With r2SCAN-L, we obtain for intermetallic Nb3V2Cr (space group Cmmm) (remark: doubtful: the cell and its end members may not have kept one structure) a formation energy referenced to the Cmmm phases of V5Cr and Nb5Cr of 29.17 meV atom⁻¹.

With MACE-MPA-0 (machine-learned potential), we obtain for the strontium magnesium oxide SrMgO2 (space group P4/nmm) (remark: without LO-TO splitting) an ω_max(Γ) of 583 cm-1.

Calculations on TiHf2CN2 (space group I4/mmm) with r²SCAN yield a volume of 11 Å3/atom.

With r²SCAN, we obtain for intermetallic NiPt (space group P4/mmm) (in the unit cell of RuPt) (remark: without LO-TO splitting) an ω_max(Γ) of 163 cm-1.

Calculations on intermetallic PdCd (space group Pmma) (in the unit cell of PdAg) with vdW-DF-C09 yield a DOS near EF (about ±0.4 eV) of 0.280 states/eV per atom.

Calculations on Ga2AsSb (space group Pmm2) with r²SCAN yield an enthalpy of formation of -0.3 eV per atom.

Calculations on PdTeO4 (space group C2/c) with PET-OMAD-S (machine-learned potential) yield a GH of 21.38 GPa, an E_Hill of 53.23 GPa, a Poisson's ratio νH in the Hill approximation of 0.245, a polycrystalline longitudinal sound velocity of 3.555 km s⁻¹, an isotropic aggregate VS of 2.066 km s⁻¹ and a θD from the mean sound velocity of 268.2 K.

Calculations on Ti4Ta2CN2 (space group C2) with SevenNet-0 (machine-learned potential) yield a wavenumber of the lowest-lying optical phonon at the Brillouin zone centre (negative if imaginary) of 100.9 cm-1.

Calculations on AsAt3 (space group R-3) with GGA-PBEsol yield an effective mass of electrons of 0.36 mₑ.

Calculations on ordered Cs0.75Rb0.25AsH (space group P1) (under 2 GPa) with DD-RSH-CAM+SOC yield a calculated smallest valence-to-conduction band gap at the same k-point of 1.726 eV.

Calculations on YAgTe2 (space group P2/m) with GGA-PBEsol yield a ρ of 6.298 g cm⁻³, an average distance from each atom to its closest neighbor of 2.822 angstrom, a unit-cell edge length a of 7.125 angstrom, a cell length b of 4.410 angstrom, a cell length c of 7.588 angstrom and a β (conventional cell) of 91.27 °. Measurements on YAgTe2 (trigonal, CuScS2 type, P3m1) find a density of 6.6 g/cm³ (X-ray).

With HISS, we obtain for L12 FeNi3 a wavenumber of the lowest-lying optical phonon at the Brillouin zone centre (negative if imaginary) of 218.3 cm-1.

Calculations on intermetallic RhZnSn (space group F-43m) with PET-OMAD-S (machine-learned potential) yield a bulk modulus K of 110 GPa.

With HSE12s, we obtain for the indium aluminum gallium nitride InAl2Ga3N6 (space group P1) a calculated bandgap energy of 3.6 eV.

Calculations on the cadmium titanium tin carbide CdTi4SnC2 (space group P-6m2) with GGA-PBEsol yield a ρ(300 K) of 17 uOhm cm.

With rSCAN, we obtain for ordered Ga0.5Al0.5As0.5Sb0.5 (space group Pmc2_1) (remark: doubtful: it includes the strain energy of another functional's geometry) an enthalpy of formation of -0.4 eV per atom.